## Co2O (Pnnm, orthorhombic), lattice parameters set to Co2N values
hybrid DFT (HSE06) results
calculated E_g: 0.00 eV